Simulation summary

At the r2SCAN+rVV10 level, PbSnO3 in C2/m (+1.5% biaxial strain in the (001) plane, other dimensions held) shows a strain energy per atom of 4.245 meV/atom and a direction-averaged in-plane stress σip (positive for tension) of 3.184 GPa.

According to SevenNet-0 (machine-learned potential), TiTa2Nb6 in P-31m has a formation energy from the elements of -0.01 eV/atom.

At the SevenNet-0 (machine-learned potential) level, Ca2Au2Ga3Al in No. 8 shows a lowest optical-branch frequency at the BZ center (negative for an imaginary mode) of 46.75 cm^-1.

According to LDA (VWN), VReFe4 in F-43m has a density of states N(E) averaged over approximately EF ± 0.2 eV of 1.327 states/eV per atom, a spin polarisation in the vicinity of the Fermi level of 28.33 % and a largest on-site spin moment of 0.878 Bohr magnetons.